We ran HSE06 on r2SCAN geometries on an O atom (bonded to 1 In and 2 Ga; to 2 In and 2 Ga without the defect; 2.27 Å from the defect) at an O vacancy (charge +2; the missing O was bonded to 1 In and 2 Ga; nearest metals Ga at 1.8 Å, In at 2.3 Å, Ga at 2.7 Å, Ga at 2.8 Å and In at 3.2 Å) in amorphous ternary oxide containing indium and gallium in a mole ratio of 1 to 1 (remark: such values missed their lab check; a learned potential made the glass; includes a lasting rearrangement of the glass) and found that its ¹⁷O NMR quadrupolar coupling parameter C_Q is -3.69 MHz.

When dissociative electron attachment to gas-phase SiF2(OH) yielding F⁻ and SiF(OH) is calculated with ωB97M-V//ωB97X-D3(BJ) (remark: not checked against measurements), the thermodynamic threshold energy at 0 K is 0.97 eV.

When an In atom (with a share of the trapped electrons; neighbours O at 2.12, 2.17, 2.19, 2.36 and 2.41 Å; nearest metal In at 3.04 Å; 3.37 Å from the defect) at interstitial H (charge -1; as a hydroxyl; nearest metals In at 2.5 Å, In at 2.6 Å, In at 2.7 Å, Zn at 2.8 Å and In at 2.8 Å) in amorphous phase of In-Ga-Zn-O with 3:1:1 cation stoichiometry is calculated with HSE06 on r2SCAN geometries (remark: such values missed their lab check, which had only other elements; a learned potential made the glass; metals trap two of the electrons, and in HSE06 such forms are almost never as stable as charge +1; includes a lasting rearrangement of the glass), the ¹¹⁵In nuclear quadrupole coupling constant (C_Q) is -228 MHz and the quadrupolar asymmetry parameter η_Q is 0.27.

We ran r2SCAN ΔSCF on r2SCAN+rVV10 geometries on an N atom (in C2H5N; bonded to 2 C, and to 2 Mo of the surface) of the adsorbed product of the step NMe2* → MeN=CH2* + H* (earlier: NMe2 is adsorbed alone) on bare Mo(110) (coverage 0.89 per nm²) (remark: its lab check passed, but had no case like this; the product may have lower forms) and found that its binding energy E_b of the nitrogen 1s level with respect to the Fermi energy after calibration to one experimental line is 398.38 eV.

We ran r2SCAN-D4//ωB97X-D3(BJ) on the gas-phase reaction Hf(CH3O)(MeCp)2(CH3) + B(OH)(OSiH3)2 → Hf(OB(OSiH3)2)(MeCp)2(CH3) + CH3OH (second reactant: a molecular model of boron's hydroxyl; surface modeled: silica) (remark: not checked against measurements) and found that its activation enthalpy at 298 K relative to the separated reactants on the singlet surface is -8.7 kJ mol⁻¹.

We ran DD-r2SCAN on a vacancy of Ge next to a vacancy of Si in zinc-blende SiGe (space group F-43m) (an ordered alloy, in its lowest form at each charge) (remark: the spin is unsure; not checked against measurements) and found that its defect relaxation volume in charge state -2 at E_F = E_VBM is -25.7 Å^3, its relaxation volume for q = -2, E_F at the CBM is -20.4 Å^3, its change in formation energy per unit tensile biaxial strain in the (001) plane for charge state -2 with the Fermi level at the valence band maximum is 180 meV/%, its dE_f/dε for uniaxial stress ∥ [110] (ε > 0 in tension, q = -2, E_F = E_VBM, min. over orientations) is 64 meV/% and its formation energy change per unit tensile strain under [110] uniaxial stress, highest value over orientations, q = -2, E_F at the valence band maximum is 110 meV/%.

We ran rev-vdW-DF2 on the dissociation of adsorbed CH3 into adsorbed CH2 and H on Ni(111) (remark: this method missed its lab check) and found that its forward activation barrier from the adsorbed reactant is 0.65 eV.

We ran r2SCAN+rVV10 on the reaction Si-O + H2S → Si-SH + H-O of one molecule with one Si-O bond in methyl-terminated OSG (SiCOH) with Me/Si ≈ 0.67 (Si27C18O45H54 cell) (at the saddle point, for one site chosen for a low-lying TS (bond length 1.63 Å, attacked Si neighbors: 4 O, leaving O neighbors: 2 Si, Si–O–Si angle: 126°)) (remark: the glass is a bond-switching model) and found that its Bader charge on Si at the site of attack is 3.14 e, its Bader charge on the leaving O atom is -1.54 e, its net atomic charge of the molecule's S from Bader analysis is -0.49 e and its net Bader charge on the transferring H is 0.53 e.

We ran HSE06+D3(BJ) on an O dangling bond (backed by one Hf) near the interface of amorphous HfO2 on monolayer WS2 (2.0 Å into the amorphous HfO2 from interface 1) (remark: one site in one model) and found that its total spin moment in charge state 0 is 1 μB, its shortest interatomic distance from the O atom to a bonded neighbour, Hf, charge state 0 is 2.052 Å, its IAO charge of the O atom, charge state 0 is -0.46 e and its peak single-atom spin from Hirshfeld population analysis, on O, in the 0 charge state is 0.78 μB.

When CHCHC(O)CHCC on Rh(211) is calculated with RPBE//rev-vdW-DF2 (remark: the same calculation in rev-vdW-DF2 missed its lab check), the formation energy relative to CH4(g), H2O(g) and H2(g) is 8.99 eV.

When Ruddlesden-Popper Sr3Ti2O7 with 4 Ba for Sr in 2 formula units (lowest arrangement found, stress-free, space group Fmm2, the ideal Ruddlesden-Popper cell's axes a ≤ b) is calculated with r2SCAN+rVV10 (remark: this method missed its lab check; functionals disagree on whether it's polar; the cell is polar, so this may be a frozen ferroelectric's response), the soft-mode wavenumber along a is 81 cm-1, the frequency of the b-polarised soft phonon is 81 cm-1, the c-axis soft-mode frequency is 172 cm-1, the soft-mode fraction of the ionic dielectric tensor component ε_ion,aa is 0.41, the soft-mode fraction of the ionic dielectric constant along b is 0.41 and the c-axis soft-mode contribution normalized to the c-axis ionic dielectric constant is 0.36.

We ran r2SCAN-D4//ωB97X-D3(BJ) on gaseous Sn(vinyl)4 (name: tetravinyltin) (remark: not checked against measurements; the ion is at best metastable) and found that its adiabatic electron affinity is -0.07 eV and its anion VDE is 1.01 eV.